First-principles data

DFT (PBEsol) run on monoclinic ordered Cs₀.₅K₀.₅GeH₃ (Pm, no. 6) finished: lowest ω_opt(Γ) (< 0 if imaginary) = 44.84 cm^-1, one-third of the trace of the high-frequency dielectric tensor = 3.854, directionally averaged long-wavelength refractive index = 1.963